With HSE06, we obtain for a near-interface Si vacancy in SiO2/Si(111) (1.5 Å into the Si from interface 2, at a site bonded to 4 Si) (remark: one site in one model; the defect moves or rebonds away from this site) a M_tot (spin) for charge state +1 of 1 μ_B, a shortest Si···Si separation across the vacancy, charge state +1 of 3.15 Å and a max. Hirshfeld spin per atom (Si, q = +1) of 0.56 μ_B.